First-principles data

β-Si3N4(0001) with 6.0 OH/nm² and 6.0 NH/nm², Mo(CO)6 adsorbed, lateral cell area: 1.50 nm² | rev-vdW-DF2//r2SCAN+rVV10 (remark: not checked against measurements; the slab has a lower form) | adsorption energy of the intact molecule, negative when bound: -0.49 eV
amorphous SiO2 with 4.1×10¹⁴ OH/cm², (cyclopentadienyl)tris(dimethylamido)hafnium adsorbed on a full inhibitor layer of trimethoxy(propyl)silane (bound by Si(nPr)(OMe)3 + H* → SiC5H13O2* + CH4O; 2.8 per nm²), lateral cell area: 1.45 nm² | ωB97M-V//r2SCAN+rVV10 (remark: not checked against measurements; one patch of a glass that a learned potential made; the slab has a lower form) | adsorption energy of the intact molecule, negative when bound: -0.80 eV
bare Ru(0001), (cyclopentadienyl)tris(dimethylamido)hafnium adsorbed on a full inhibitor layer of 2,2,6,6-tetramethyl-3,5-heptanedione (enol) (bound by Hthd → C11H19O2* + ½ H2; 1.9 per nm²), 1.57 nm² cell | r2SCAN+rVV10 (remark: not checked against measurements) | adsorption energy of the intact molecule, negative when bound: -0.70 eV
Mo(CO)6-treated amorphous HfO2 (6.7 OH/nm², Mo(CO)5 adsorbed, CO released), H2 adsorbed, lateral cell area: 1.19 nm² | ωB97M-V//r2SCAN+rVV10 (remark: not checked against measurements; one patch of a glass that a learned potential made) | adsorption energy of the intact molecule, negative when bound: -0.13 eV
TiN(111), with a full layer of O in the places of the next N, and H on one O in three, WF6 adsorbed, 0.93 nm² cell | RPBE//r2SCAN+rVV10 (remark: not checked against measurements; crowded by its periodic images; the adsorbed molecule is an ion) | adsorption energy of the intact molecule, negative when bound: -0.23 eV
a-MoO3 with 4.1 OH/nm² (Mo native oxide model), MoO2Cl2 adsorbed on a full inhibitor layer of (dimethylamino)trimethylsilane (bound by SiMe3(NMe2) + H* → SiC3H9* + C2H7N; 2.7 per nm²), less one molecule per cell,, lateral cell area: 1.46 nm² | HSE06-D3(BJ)//r2SCAN+rVV10 (remark: not checked against measurements; one patch of a glass that a learned potential made) | adsorption energy of the intact molecule, negative when bound: -1.00 eV
amorphous WO3, OH coverage 4.1 nm⁻² (native WOx model), tris(acetylacetonato)ruthenium adsorbed, lateral cell area: 1.46 nm² | optB88-vdW//r2SCAN+rVV10 (remark: not checked against measurements; one patch of a glass that a learned potential made) | adsorption energy of the intact molecule, negative when bound: -1.76 eV
clean W(110) surface, MoOF4 adsorbed on a full inhibitor layer of acetic acid (bound by AcOH → C2H3O2* + ½ H2; 7.4 per nm²), lateral cell area: 1.48 nm² | rev-vdW-DF2//r2SCAN+rVV10 (remark: not checked against measurements; the adsorbed precursor is ionized, so this holds only at about one per cell) | adsorption energy of the intact molecule, negative when bound: -1.23 eV
bare Mo(110), H2 adsorbed on a full inhibitor layer of acetylacetone (enol) (bound by Hacac → C5H7O2* + ½ H2; 3.3 per nm²), 1.54 nm² cell | rev-vdW-DF2//r2SCAN+rVV10 (remark: r2SCAN+rVV10 missed its lab check on layers' densities and losses) | adsorption energy of the intact molecule, negative when bound: -0.06 eV
Cu2O(100) with 5.6 bridging OH per nm² (a model of copper's native oxide), HfCl4 adsorbed on a full inhibitor layer of ethanol (bound by EtOH + OH* → C2H5O* + H2O; 5.6 per nm²), 1.43 nm² cell | optB88-vdW//r2SCAN+rVV10 (remark: not checked against measurements) | adsorption energy of the intact molecule, negative when bound: -0.46 eV
amorphous Al2O3 with 7.2 OH per nm², Mo(CO)6 adsorbed on a full inhibitor layer of iodoethane (bound by EtI + H* → C2H5* + HI; 4.5 per nm²), less one molecule per cell,, 1.11 nm² cell | rev-vdW-DF2//r2SCAN+rVV10 (remark: not checked against measurements; one patch of a glass that a learned potential made; the slab has a lower form) | adsorption energy of the intact molecule, negative when bound: -0.46 eV
amorphous Ta2O5 with 4.7×10¹⁴ OH/cm², acetic acid adsorbed, lateral cell area: 1.27 nm² | HSE06-D3(BJ)//r2SCAN+rVV10 (remark: not checked against measurements; one patch of a glass that a learned potential made; the slab has a lower form) | adsorption energy of the intact molecule, negative when bound: -1.51 eV
clean TiSi2(001) with the C54 structure, tetrakis(dimethylamido)hafnium adsorbed on a full inhibitor layer of butylphosphonic acid (bound by BuPO3H2 → PC4H10O3* + H*; 3.8 per nm²), less one molecule per cell,, lateral cell area: 1.57 nm² | r2SCAN+rVV10 (remark: not checked against measurements; the slab has a lower form) | adsorption energy of the intact molecule, negative when bound: -0.91 eV
amorphous TiO2 with 4.1×10¹⁴ OH/cm², tris(acetylacetonato)ruthenium adsorbed, lateral cell area: 1.46 nm² | r2SCAN+rVV10 (remark: not checked against measurements; a lower, reacted state exists; one patch of a glass that a learned potential made) | adsorption energy of the intact molecule, negative when bound: -1.51 eV
bare Cu(111), RuO4 adsorbed on a full inhibitor layer of 1,3-dimethylimidazol-2-ylidene (bound by IMe → C5H7N2* + ½ H2; 3.4 per nm²), less one molecule per cell,, 1.48 nm² cell | r2SCAN+rVV10 (remark: not checked against measurements; the inhibitors move aside, over an unknown barrier) | adsorption energy of the intact molecule, negative when bound: -4.15 eV
w-CoO(0001) with a bridging OH density of 5.7 × 10¹⁴ cm⁻² (Co native oxide model), HfCl4 adsorbed on a full inhibitor layer of butanethiol (bound by BuSH + OH* → C4H9S* + H2O; 5.7 per nm²), less one molecule per cell,, lateral cell area: 1.40 nm² | HSE06-D3(BJ)//r2SCAN+rVV10 (remark: not checked against measurements; includes a rearrangement of the surface) | adsorption energy of the intact molecule, negative when bound: -1.16 eV